{"compound": "strontium zinc oxide", "space_group": "R-3m, rhombohedral", "method": "r2SCAN", "electron effective mass m* [m_0]": 0.54}
{"compound": "ordered HfS0.2Se1.8", "space_group": "Cm, monoclinic", "system": "two-dimensional crystal, 2 monolayers", "method": "r²SCAN+D3(BJ)", "remark": "doubtful", "electron effective mass m* [m_0]": 0.40}